First-principles data

atomic P adsorbed on Al-terminated γ-TiAl(110) by rev-vdW-DF2 => shortest P–Al bond length between adsorbate and surface 2.36 Å, shortest P–Ti bond length between adsorbate and surface 2.56 Å
P2 adsorbed on the Al/Rh-terminated RhAl(110) surface by rev-vdW-DF2 (remark: an adsorbate's atoms are at most weakly bonded to each other) => shortest P–Al bond length between adsorbate and surface 2.38 Å, shortest P–Rh bond length between adsorbate and surface 2.44 Å, P-P bond length of the adsorbed species 2.50 Å
PF adsorbed on Al-terminated RuAl(100) by rev-vdW-DF2 (remark: some starts fell apart, so it may be short-lived) => shortest P–Al bond length between adsorbate and surface 2.55 Å, length of the F–P bond in the adsorbed state 1.68 Å